Computed values

With PBEsol, we obtain for a single Mo adatom on W(110) with In in a quarter of its top layer (remark: not checked against measurements; the added element's arrangement is assumed) a lowest hopping diffusion barrier of 2.253 eV and an adatom–surface atom exchange barrier, E$_{ex}$ of 2.458 eV.
Calculations on a single Mo adatom on Cu(100) with Co in a quarter of its top layer with r2SCAN+rVV10 (remark: not checked against measurements; functionals disagree on its spin; the added element's arrangement is assumed) yield a lowest hopping diffusion barrier of 0.493 eV and an adatom–surface atom exchange barrier, E$_{ex}$ of 0.902 eV.
Calculations on a single N adatom on bare TiN(100) with rev-vdW-DF2 (remark: the same calculation in r2SCAN+rVV10 missed its lab check on barriers) yield a lowest hopping diffusion barrier of 0.665 eV.
Calculations on a single Cu adatom on Rh(1 ML, pseudomorphic)/Ru(0001) with RPBE (remark: not checked against measurements; the added element's arrangement is assumed) yield a lowest hopping diffusion barrier of 0.086 eV.
Calculations on a single Co adatom on one layer of pseudomorphic Nb on Mo(110) with PBEsol (remark: not checked against measurements; functionals disagree on its spin; the added element's arrangement is assumed) yield a lowest hopping diffusion barrier of 0.534 eV.
With PBEsol, we obtain for a H adatom on Ir(111) (remark: the same calculation in r2SCAN+rVV10 missed its lab check on barriers) a lowest hopping diffusion barrier of 0.069 eV.
Calculations on Co adatom (single) on Co(0001), top layer Co_3Bi in composition with r2SCAN+rVV10 (remark: not checked against measurements; the adatom is metastable, as it's lower once it enters or rearranges the surface; the added element's arrangement is assumed) yield a lowest hopping diffusion barrier of 0.473 eV and an adatom–surface atom exchange barrier, E$_{ex}$ of 0.588 eV.
Calculations on a lone silver adatom on monolayer MoS$_2$ with rev-vdW-DF2 (remark: the same calculation in r2SCAN+rVV10 missed its lab check on barriers) yield a lowest hopping diffusion barrier of 0.059 eV.